DFT results

* C2TiV2 (space group R-3m): TPSS mean atomic volume 10.6 Å3/atom
* As2BiLa3 (space group P-3m1): SCAN mean atomic volume 31.7 Å3/atom